Simulation summary

Formula, Symmetry, System, Functional, Result, expt.
B4 MgO(11-20) slab, -, film 6.6 angstroms in thickness, HSE06+D3(BJ), calculated minimum direct energy gap 4.559 eV, "bulk MgO (rock salt, Fm-3m): band gap = 7.7 eV"
ZrTiO4(001) slab, "I41/a, tetragonal", film 5.2 angstroms in thickness, DFT-PBEsol, mean distance to the closest neighbouring atom 1.879 Å; slab thickness between the outermost nuclei 4.367 Å; minimum interatomic distance 1.844 Å, -
ZnTe(110) slab, "F-43m, cubic", film 4.3 angstroms in thickness, rev-vdW-DF2, CBM depth below vacuum 3.27 eV, ZnTe (F-43m): electron affinity = 3.5 eV (300 K)
TiNbB2, Amm2, -, DFT (r2SCAN), a-axis lattice constant 3.096 Å; cell length b 3.286 Å; lattice parameter c 8.647 Å; ρ 6.132 g/cm^3; mean distance to the closest neighbouring atom 2.111 Å; minimum interatomic distance 1.840 Å, -